Computed values

Ga1 Pt2 Sc2(100) in Immm, #71, t_film = 4.2 Å / HISS+SOC (remark: doubtful: it includes the strain energy of another functional's geometry) / surface energy 1.7 J/m²